Computed values

At the PBEsol on HSE06 geometries level, a manganese-for-gallium substitution in β-gallium sesquioxide (charge +1, spin 3/2, on the Ga site with 6 O at a mean 2.00 Å, about Cs symmetry, nucleus: Ga with 6 O at 1.92 to 2.13 Å, 3.1 Å from the atom with the most spin, mean of 2 alike) shows a nuclear quadrupole coupling constant (NQCC) of gallium-69 of 10.3 MHz and a spin density integrated over the atom's Voronoi cell of 0.004 electrons.
According to HSE, a germanium-for-nitrogen substitution in wurtzite gallium mononitride [P6₃mc, No. 186] (charge +1, spin 1, about C3v symmetry, nucleus: Ga with 4 N at 1.94 to 1.96 Å, 3.75 Å from the atom with the most spin, mean of 3 alike) has a nuclear quadrupole coupling constant (NQCC) of gallium-69 of -4.04 MHz, an asymmetry of the EFG tensor of 0.46, a spin density integrated over the atom's Voronoi cell of -0.002 electrons, a Ns↑ − Ns↓ in the atom's PAW sphere of -0.001 electrons and a PAW-sphere p spin population of the atom of -0.002 electrons.